- La$_{2}$O$_{2}$Se (No. 139), -0.5% equibiaxial strain in (001): r²SCAN (remark: without LO-TO splitting) top zone-centre optical mode 454 cm^-1
- AlZnRh$_{2}$ (No. 123): AM05 (remark: without LO-TO splitting) top zone-centre optical mode 352 cm^-1
- SnCdLi$_{2}$S$_{4}$ (No. 121): r²SCAN (remark: without LO-TO splitting) top zone-centre optical mode 373 cm^-1
- In3Ga2P2Sb3 (R3m): r²SCAN (remark: without LO-TO splitting) top zone-centre optical mode 317 cm^-1
- CuBa$_{2}$O$_{2}$I (No. 166): PET-OMAD-S (machine-learned potential) (remark: without LO-TO splitting) top zone-centre optical mode 638 cm^-1
- AgCsH$_{4}$N$_{2}$ (No. 6): PET-OMAD-S (machine-learned potential) (remark: without LO-TO splitting) top zone-centre optical mode 3269 cm^-1
- ZnCd$_{5}$SSe$_{5}$ (No. 146), under biaxial strain of +1% in the (0001) plane, other dimensions fixed: Stillinger-Weber (force field) (remark: without LO-TO splitting) top zone-centre optical mode 349 cm^-1
- AgNi$_{4}$ (No. 166): PET-OMat-S (machine-learned potential) (remark: without LO-TO splitting) top zone-centre optical mode 282 cm^-1
- PdCo$_{3}$GeSi$_{3}$ (No. 146): GGA-PBEsol (remark: without LO-TO splitting) top zone-centre optical mode 396 cm^-1
- tetragonal YNbO4 (I41/a), -0.75% uniaxial strain along [001]: r2SCAN+D3(BJ) (remark: without LO-TO splitting) top zone-centre optical mode 803 cm^-1 [experiment: unstrained YNbO4 (M fergusonite (monoclinic), C2/c): highest zone-centre phonon 815 cm⁻¹ (powder, Raman-active modes only, Raman spectroscopy)]
- GaZnAsO (No. 29): HSE (remark: without LO-TO splitting) top zone-centre optical mode 494 cm^-1
- Al$_{7}$CuBa$_{2}$ (No. 115): SevenNet-0 (machine-learned potential) (remark: without LO-TO splitting) top zone-centre optical mode 294 cm^-1
- Pb2HfTiO6 (R3), on the lattice of Pb2HfZrO6: GGA-PBEsol (remark: without LO-TO splitting) top zone-centre optical mode 624 cm^-1
- Sn$_{2}$ZnY (No. 129), -1% equibiaxial strain in (001): GGA-PBEsol (remark: without LO-TO splitting) top zone-centre optical mode 192 cm^-1
- CuRhHfSi$_{2}$ (No. 119): GGA-PBEsol (remark: without LO-TO splitting) top zone-centre optical mode 537 cm^-1
- CsCl-type PdMn, +5.4% shear deformation between [110] and [001]: MACE-MPA-0 (machine-learned potential) (remark: not the ground state; without LO-TO splitting) top zone-centre optical mode 212 cm^-1
- Cu2ScAlSe4 (I-42m), +0.5% biaxial strain in the (001) plane: r²SCAN (remark: without LO-TO splitting) top zone-centre optical mode 349 cm^-1
- ZrRb$_{2}$Cl$_{6}$ (No. 148), +2.4% equibiaxial strain in (11$\bar{2}$0): r2SCAN+D3(BJ) (remark: without LO-TO splitting) top zone-centre optical mode 329 cm^-1
- GaNi$_{4}$Y (No. 65): GGA-PBEsol (remark: without LO-TO splitting) top zone-centre optical mode 321 cm^-1
- Hg$_{4}$Mg$_{2}$Se$_{5}$S (No. 8), +0.75% equibiaxial strain in (100): r²SCAN (remark: without LO-TO splitting) top zone-centre optical mode 335 cm^-1
- Al$_{3}$RuW$_{2}$ (No. 194): MACE-MPA-0 (machine-learned potential) (remark: without LO-TO splitting) top zone-centre optical mode 461 cm^-1
- ordered Cs$_{0.2}$K$_{0.8}$Cl (No. 71): r²SCAN (remark: without LO-TO splitting) top zone-centre optical mode 180 cm^-1
- chalcopyrite GaCuTe$_{2}$ (No. 122), -3% uniaxial strain parallel to [110]: MACE-MPA-0+D3(BJ) (machine-learned potential) (remark: without LO-TO splitting) top zone-centre optical mode 211 cm^-1
- Al$_{2}$B$_{3}$P$_{4}$Sb (No. 160): GGA-PBEsol (remark: without LO-TO splitting) top zone-centre optical mode 753 cm^-1